intermetallic Ti$_{2}$NbSn [P4$_{2}$/mmc]; DFT-HSE06 (remark: doubtful: it includes the strain energy of another functional's geometry); enthalpy of formation: -0.31 eV/atom
intermetallic HfFe$_{2}$In [P4/mmm]; MS0 (remark: doubtful); enthalpy of formation: -0.12 eV/atom
V6NiSi [Pm-3]; DFT-PBEsol; enthalpy of formation: -0.31 eV/atom
intermetallic Fe$_{2}$CoNi$_{5}$ [Pmmm]; DFT (LDA) (remark: doubtful: it includes the strain energy of another functional's geometry); enthalpy of formation: -0.06 eV/atom
c-HfO$_{2}$; DFT-r2SCAN; enthalpy of formation: -3.85 eV/atom; vs expt.: HfO2 (phase not stated): formation enthalpy -271 kcal/mol (298 K)
barium gallium aluminum oxide (BaGa$_{2}$Al$_{2}$O$_{7}$) [R32]; LAK (remark: doubtful: it includes the strain energy of another functional's geometry); enthalpy of formation: -2.60 eV/atom
intermetallic CrPt$_{3}$ [I4/mmm]; mBEEF (remark: doubtful: it includes the strain energy of another functional's geometry); enthalpy of formation: -0.34 eV/atom
Rb$_{2}$GeH$_{5}$F [I4mm]; DFT-PBEsol; enthalpy of formation: -0.55 eV/atom
copper tin arsenide (CuSnAs) [R$\bar{3}$m]; r2SCAN+rVV10; enthalpy of formation: 0.06 eV/atom
zirconium carbide (Zr$_{5}$C$_{4}$) [R$\bar{3}$m]; DFT-r2SCAN; enthalpy of formation: -0.97 eV/atom
Sn$_{3}$S$_{3}$Se$_{2}$Te [P3m1]; r2SCAN+rVV10 (remark: doubtful: it includes the strain energy of another functional's geometry); enthalpy of formation: -0.43 eV/atom
indium tungsten nitride (InWN$_{3}$) [Pmc2$_{1}$]; PET-MAD-S 1.6 (machine-learned potential); enthalpy of formation: -0.14 eV/atom
Hf$_{2}$TaSe$_{4}$Te$_{2}$ [C2/m]; DFT (LDA) (remark: doubtful: it includes the strain energy of another functional's geometry); enthalpy of formation: -0.95 eV/atom
In4SeS2 [R-3m]; DFT (LDA) (remark: doubtful: it includes the strain energy of another functional's geometry); enthalpy of formation: -0.46 eV/atom
barium bismuth aluminum oxide (BaBi$_{2}$Al$_{2}$O$_{7}$) [R32]; SevenNet-0 (machine-learned potential); enthalpy of formation: -2.27 eV/atom
magnesium aluminum zirconium oxide (MgAl$_{2}$ZrO$_{6}$) [P$\bar{3}$m1]; DFT-PBEsol; enthalpy of formation: -2.97 eV/atom